* Ti₃Ta₂Nb₂N₇ (#8), neutral Ta-site vacancy (site 1 of 2), relative to the pure elements, supercell of 42 atoms: PBEsol E_form 3.05 eV
* Fe₂Co₂PtNi (#156), neutral Co-on-Pt antisite defect, relative to the pure elements, supercell of 36 atoms: PBEsol E_form 0.73 eV
* La₂Cl₅At (#6), neutral At-site vacancy, relative to the pure elements, supercell of 32 atoms: r2SCAN E_form 3.00 eV
* AgCuAsO₄ (#82), neutral Cu-on-Ag antisite defect, relative to the pure elements, supercell of 28 atoms: MACE-MPA-0 (machine-learned potential) E_form -0.16 eV
* Ba₃Ti₂PbO₉ (#164), neutral Ba-site vacancy (site 2 of 2), relative to the pure elements, supercell of 30 atoms: HSE06 (remark: doubtful: it includes the strain energy of another functional's geometry) E_form 10.51 eV
* YbNi₂Si₂ (#139), neutral Si-site vacancy, relative to the pure elements, supercell of 25 atoms: PET-OMat-S (machine-learned potential) E_form 2.75 eV
* BaAuAl₆ (#123), neutral Al-site vacancy (5-fold site), relative to the pure elements, supercell of 32 atoms: vdW-DF-cx (remark: doubtful: it includes the strain energy of another functional's geometry) E_form 1.51 eV
* SnPt2O6, neutral Pt vacancy in a sheet, 27-atom cell, from the pure elements: GAM (remark: doubtful: it includes the strain energy of another functional's geometry) E_form 3.97 eV
* TlSbO₃ (#148), neutral O-site vacancy, relative to the pure elements, supercell of 30 atoms: SevenNet-l3i5 (machine-learned potential) E_form 3.41 eV
* Hf₂CoNiSi₂ (#160), neutral Ni-on-Si antisite defect (next to 3 Co and 1 Ni), relative to the pure elements, supercell of 24 atoms: PBEsol E_form 2.41 eV
* Hf3Ti2W3C4 (P3m1), neutral Ti-on-Hf antisite (site 3 of 3), 48-atom cell, from the pure elements: PBEsol E_form -0.06 eV
* CdGa4O7 (C2/c), neutral Ga vacancy (site 2 of 2), 24-atom cell, from the pure elements: HSE06 E_form 10.06 eV
* Pd₃NiSb₈ (#148), neutral Sb-on-Pd antisite defect, relative to the pure elements, supercell of 24 atoms: PBEsol E_form 1.96 eV
* V3Mo2 (R-3m), neutral V-on-Mo antisite, 35-atom cell, Mo-rich: PET-MAD-S 1.6 (machine-learned potential) E_form 0.49 eV
* Sr₂Pd₄SnSb₃ (#115), neutral Sb-site vacancy (4-fold site), relative to the pure elements, supercell of 30 atoms: r2SCAN+SOC (remark: doubtful: it includes the strain energy of another functional's geometry) E_form 1.67 eV
* Sc2SiO5 (I41/amd), neutral Sc vacancy, 32-atom cell, from the pure elements: BEEF-vdW (remark: doubtful: it includes the strain energy of another functional's geometry) E_form 12.56 eV
* Ti4CoPt3Si4 (Pm), neutral Ti vacancy (next to 1 Co, 5 Pt, 5 Si and 4 Ti), 24-atom cell, from the pure elements: BEEF-vdW (remark: doubtful: it includes the strain energy of another functional's geometry) E_form 3.24 eV
* CsNaTlBi (#160), neutral Na interstitial, relative to the pure elements, supercell of 32 atoms: HSE06 (remark: doubtful: it includes the strain energy of another functional's geometry) E_form 0.52 eV
* Cd3Hg2Se5 (Cm), neutral Se vacancy (site 3 of 3), 30-atom cell, from the pure elements: r2SCAN+SOC (remark: doubtful: it includes the strain energy of another functional's geometry) E_form 2.19 eV
* In₄Al₂N₅As (#8), neutral As-on-In antisite defect (site 3 of 4), relative to the pure elements, supercell of 36 atoms: LDA (remark: doubtful: it includes the strain energy of another functional's geometry) E_form 2.07 eV
* TaNb₂MoS₈ (#8), neutral Ta-on-Nb antisite defect (site 1 of 2), relative to the pure elements, supercell of 24 atoms: HSE06+D3(BJ) (remark: doubtful: it includes the strain energy of another functional's geometry) E_form -0.09 eV
* MgY₃C (#221), neutral Mg-site vacancy, relative to the pure elements, supercell of 40 atoms: r2SCAN E_form 1.50 eV
* Al₂GaB₃N₆ (#157), neutral Ga-on-Al antisite defect, relative to the pure elements, supercell of 36 atoms: r2SCAN E_form 2.24 eV
* BaCuSn (#187), neutral Sn interstitial, relative to the pure elements, supercell of 24 atoms: PBEsol E_form -0.15 eV
* RbKAgP (#38), neutral Ag-on-Rb antisite defect, relative to the pure elements, supercell of 32 atoms: PET-OMAD-S (machine-learned potential) E_form 1.27 eV
* PtSeTe (#156), neutral Pt interstitial, relative to the pure elements, supercell of 45 atoms: r2SCAN+D3(BJ) E_form 1.18 eV
* Hf₄SiC₂ (#11), neutral Hf-site vacancy (16-fold site), relative to the pure elements, supercell of 28 atoms: HSE06 (remark: doubtful: it includes the strain energy of another functional's geometry) E_form 4.46 eV
* AuInSn (#186), neutral In-site vacancy, relative to the pure elements, supercell of 24 atoms: r2SCAN+SOC (remark: doubtful: it includes the strain energy of another functional's geometry) E_form 0.54 eV
* Mg₄Au₂Ag₃ (#164), neutral Au-site vacancy, relative to the pure elements, supercell of 36 atoms: r2SCAN+D3(BJ)-ATM+SOC (remark: doubtful: it includes the strain energy of another functional's geometry) E_form 1.78 eV
* Sc4Ga2CN (P-3m1), neutral Ga-on-Sc antisite (next to 3 N), 32-atom cell, from the pure elements: vdW-DF2 (remark: doubtful: it includes the strain energy of another functional's geometry) E_form 2.56 eV
* Hf₄Zr₃C₇ (#166), neutral Zr-on-Hf antisite defect (site 1 of 2), relative to the pure elements, supercell of 42 atoms: HSE06 (remark: doubtful: it includes the strain energy of another functional's geometry) E_form 0.09 eV
* RbNiC₂N₂Cl (#139), neutral C-on-Cl antisite defect, relative to the pure elements, supercell of 28 atoms: SevenNet-l3i5 (machine-learned potential) E_form 6.81 eV